PBE0-D3(BJ) predicts that the gas-phase reaction TiCp2(OtBu)2 → TiCp2(OH)(OtBu) + Me2C=CH2 (remark: not checked against measurements) has a Δ‡H at 298 K (one step) of 228.9 kJ mol⁻¹ and a single-step entropy of the transition state relative to the reactants at 298 K and 1 bar of 9 J/(mol K).
HSE06 on r2SCAN geometries predicts that a Ga atom (neighbours O at 1.83, 1.83 and 1.88 Å; nearest metal Zn at 2.83 Å; 1.61 Å from the defect) with the most spin in its sphere at an O vacancy (charge +1; the missing O was bonded to 1 In, 1 Ga and 2 Zn; nearest metals Ga at 1.6 Å, Zn at 2.1 Å, In at 2.3 Å, Zn at 2.7 Å and Ga at 3.4 Å) in amorphous phase of InGaZnO4 (270 K/ps quench) (remark: not checked against measurements; a learned potential made the glass; the structure isn't a minimum in HSE06; this method's Ga and In couplings were 30 to 70% too small in two measured radicals; the isotropic part lacks core polarization; this form is never the stable one in HSE06) has a Fermi contact term of the ⁶⁹Ga nucleus of 1739 MHz, a principal value of A(⁶⁹Ga) with the smallest magnitude of 1668 MHz, an intermediate-magnitude principal component of the gallium-69 hyperfine interaction of 1670 MHz and a largest-magnitude principal value of the ⁶⁹Ga hyperfine tensor of 1879 MHz.
ωB97M-V/C-PCM//B3LYP-D4 gives the aqueous cleavage of the Si-O bond of Si(OH)3-OB(OH)3⁻ (a cluster model of borosilicate glass) by HF with H3O⁺ (3 further explicit waters, etchant at 1 mol/L, its parts already together, associative path) (remark: this method missed its lab check; the change with temperature is unreliable) a log10 of the reaction rate per bond in 1/s from the Eyring equation at 80 °C with the preassociated etchant complex at 1 M of 4.7.
r2SCAN+rVV10 predicts that a (100)-oriented freestanding β-Ga2O3 (C2/m) film 6 cation layers thick (indexed on a 12.2 × 3.0 × 5.8 Å cell, 2×1 cell, with 2 × (O replaced by NH) on each face per 35 Å² cell) (remark: not checked against measurements) has an average bond length d_avg between surface NH and its 3 coordinating cations of 2.00 Å, a mean QTAIM charge of surface NH with 3 nearest-neighbour cations of -1.05 e, an average bond length d_avg of surface O coordinated to 3 metal atoms of 1.95 Å and an average Bader charge on surface O atoms bonded to 3 cations of -1.31 e.
DFT-r2SCAN predicts that CaF2 (Fm-3m, cubic) (fluorite-type structure, in shear on (001) along [100], other stresses relaxed) (remark: past the first instability in r2SCAN) has a shear force per unit deformed area at 45.5% shear strain of 11.0 GPa and a shear force per unit deformed area at 49% shear strain of 10.6 GPa.
r2SCAN+rVV10 gives single Rh atom on suspended single-layer 1H-MoTe2 with one V_Te in the top face (where it lands from above) (remark: this method missed its lab check) an out-of-plane position relative to the sheet center plane of 1.26 Å.
transition-state theory on ωB97M-V//r2SCAN+rVV10 predicts that the reaction O-H* + Hf(OtBu)4 → O-Hf(OtBu)3* + tBuOH (Hf(OtBu)4 = tetrakis(tert-butoxo)hafnium) on OH-terminated a-WO3 (4.1 OH/nm²) as a model for tungsten native oxide (1.46 nm² cell, gas at 10 Pa) (remark: r2SCAN+rVV10 missed its lab check on sticking probabilities; an upper limit; no saddle was found; one patch of a glass that a learned potential made) has a log10 of the net rate per site in s⁻¹ at 150 °C, for this reaction in the absence of competing ones of 4.1, a log10 of the net rate per site in s⁻¹ at 250 °C, for this reaction in the absence of competing ones of 4.0, a log10 of the net rate per site in s⁻¹ at 350 °C, for this reaction in the absence of competing ones of 4.0 and a log10 of the net rate per site in s⁻¹ at 450 °C, for this reaction in the absence of competing ones of 4.0.
r2SCAN+rVV10 gives initially bare amorphous Al2O3, after replacing 2.7 O per nm² by 2 Cl each (1.11 nm² cell) (remark: a rebuilt layer, which a real surface needn't reach; one patch of a glass that a learned potential made) an initial mean Bader charge of surface Al later bonded to 1 added Cl of 2.58 e, a ⟨q_Bader⟩ after modification, surface Al coordinated by 1 added Cl of 2.56 e, an initial mean bond distance to back-bonded O neighbors, intact bonds, for surface Al that takes up 1 added Cl of 1.797 Å and a mean bond distance from surface Al carrying 1 added Cl to its back-bonded O neighbours, intact bonds, after modification of 1.806 Å.